Calculated properties

Compound & Space group & Case & Functional & Result \\
\hline
ZnTiGa2 & P4/mmm & - & DFT (r2SCAN) & formation enthalpy -0.41 eV/atom \\
tetragonal ZrWGe2Si2 & P4mm & - & hybrid DFT (HSE06) & calculated E_gap 0.00 eV \\
orthorhombic Co2RhNi3Cd6 & Immm & - & v2-sregTM & near-Fermi-level density of states (DOS, window half-width ≈ 0.4 eV) 0.619 states/eV per atom; electron spin polarization in an energy window around EF -21.48 %; max. atomic spin moment ms 1.558 μB \\
orthorhombic PtAu & Pmmn & - & DFT (r2SCAN) & V/N 16.3 A^3/atom \\
Y3CuSnS7 & P63 & - & DFT-PBEsol & calculated minimum direct band gap 1.528 eV \\
orthorhombic NaIn2I3 & Immm & - & DFT (r2SCAN) & εs 20.4 \\
WPtAg & P4/nmm & +2.4% biaxial strain in the (001) plane & HSEsol & V/N 15.9 A^3/atom \\
BaSr3Hg4In4 & Pm & - & DFT (r2SCAN) & V/N 29.7 A^3/atom \\
tetragonal BaCuSn3 & I4mm & +0.5% (100) biaxial strain & hybrid DFT (HSE06) & V/N 26.8 A^3/atom \\
monoclinic Na2SnZrSeS3 & Pm & - & AM05 & calculated E_gap 0.00 eV \\
tetragonal Sb4GaNAs4 & I-4 & - & hybrid DFT (HSE06) & formation enthalpy 0.26 eV/atom \\
In3Ga4PAs6 & Cm & - & hybrid DFT (HSE06) & formation enthalpy -0.40 eV/atom \\